P substituting for C in V4SnC2Se (P-6m2) (1 in 8) was studied in LDA, where its mean density of states in a window of roughly ±0.4 eV centred on EF equals 0.762 states/eV per atom. Within rVV10, a sheet of CrGaSe3 (Cmc21) (2 layers) is found to have an EA of 5.0 eV.